DFT results

Task: estimate the PBEsol result for Hf0.5Zr0.5O2:Be (Pca2₁, 3.12% cation-site substitution, 1.56% of O sites vacant for charge balance) (one Zr16Hf15BeO63 quasi-random supercell as a single-domain (111) film, equibiaxial strain of 0%, Voigt axes set with 1 on the long axis and 3 on the polarization vector counted from the fluorite structure) (remark: not checked against measurements).
Answer: piezoelectric constant e33 -1.33 C/m², piezoelectric constant e31 -1.35 C/m², piezoelectric constant e32 -1.48 C/m², piezoelectric constant e15 -0.20 C/m² and piezoelectric constant e24 0.71 C/m²

Task: estimate the r2SCAN + T-matrix and Boltzmann transport result for the point defect P_O in monoclinic HfO2 (O site with CN = 3, charge q = +5, P off-site after optimization, akin to a close interstitial–vacancy pair, carrier scattering excluded, defect conc. 1E20/cm³) (remark: this method missed its lab check on dopants that give free carriers; the host's anharmonic force constants fit less well than usual).
Answer: mean phonon-defect scattering rate from the mass change alone (1.5 THz) 0.0093 ns⁻¹, mean phonon-defect scattering rate from the mass change alone (2 THz) 0.029 ns⁻¹, mean phonon-defect scattering rate from the mass change alone (3 THz) 0.22 ns⁻¹, mean phonon-defect scattering rate from the mass change alone (4 THz) 2.1 ns⁻¹, mean phonon-defect scattering rate from the mass change alone (6 THz) 14 ns⁻¹ and mean phonon-defect scattering rate from the mass change alone (8 THz) 27 ns⁻¹

Task: estimate the DD-PBE0 on HSE06 geometries result for the point defect Fe_Si in beta-Si3N4 (space group P63/m, hexagonal) (charge -1, spin 5/2, about Cs symmetry, nucleus: Si with 4 N at 1.68 to 1.74 Å, 3.07 Å from the atom with the most spin) (remark: the isotropic part lacks core polarization).
Answer: isotropic ²⁹Si hyperfine coupling a -1.20 MHz and axial ²⁹Si hyperfine coupling b (A∥ = a + 2b) -0.50 MHz

Q: What does r2SCAN on r2SCAN+rVV10 geometries give for a Si atom (in Cl3Si; bonded to 3 Cl, and to Ge of the surface) of reacted SiCl4 (split into Cl3Si (on Ge) and Cl (on Ge)) on adsorbate-free Ge(100) with buckled Ge-Ge dimers in a p(2×2) arrangement (adsorbed at a surface density of 0.78 × 10¹⁴ per cm²) (remark: other products may be lower)?
A: The Bader charge of Si (ground state) is 2.18 e, the Bader charge of Si (with the core hole, counting its charge) is 1.53 e and the adsorbate's gain of Bader electrons with the core hole (which overstates the charge transfer) is 0.66.